Calculations on trigonal CaTiMoO₆ (space group P312) with PET-MAD-S 1.6 (machine-learned potential) (remark: without LO-TO splitting) yield a top optical phonon of 762 cm⁻¹.

Calculations on monoclinic Nb₃AsP₂ (space group Cm) (Cm ordering, 42% unlike pairs) with LDA yield a density of states within about 0.4 eV of the Fermi level of 0.294 states/eV per atom.

With r²SCAN, we obtain for C15 CaAl₂ (space group Fd3̄m) (P = 2 GPa) a density of states within about 0.2 eV of the Fermi level of 0.420 states/eV per atom.

With PET-OMat-S (machine-learned potential), we obtain for trigonal Ru₃IrCo₃ (space group P3m1) a volume of 12.8 Å³ per atom.